crystal & case & method & remark & result \\
\hline
W in place of one Ti atom 1.3 Å below the Al-terminated Al3Ti(110) surface & - & RPBE on rescaled rev-vdW-DF2 geometries & the same calculation in rev-vdW-DF2 missed its lab check on pure metals & E$_{f}$(W_Ti) with respect to solid W and Ti 0.58 eV; energy change on moving the impurity to this site from an equivalent site 4.0 Å below the surface -0.09 eV \\
Zn in place of one W atom 3.1 Å below the W(100) surface & - & r2SCAN+rVV10 on rescaled rev-vdW-DF2 geometries & the same calculation in rev-vdW-DF2 missed its lab check on pure metals & E$_{f}$(Zn_W) with respect to solid Zn and W 1.16 eV; energy change on moving the impurity to this site from an equivalent site 4.6 Å below the surface -0.30 eV \\
substitutional Li on the Ta site in amorphous Ta$_{2}$N & mean over sites & DFT (r2SCAN) & not checked against measurements; a learned potential made the glass & substitution energy with bulk Li and bulk Ta as reference states 0.41 eV \\
one scandium atom incorporated on the cobalt sublattice of CoSi$_{2}$ at 0.7 Å below the silicon-terminated (111) face & Sc relaxes off the site & BEEF-vdW on rescaled rev-vdW-DF2 geometries & the same calculation in rev-vdW-DF2 missed its lab check on pure metals; the thin clean slab is slightly more stable with its upper planes slid; metastable, as a structure with a displaced host atom lies lower & substitution energy of Sc for Co relative to solid Sc and ferromagnetic bulk Co 0.53 eV \\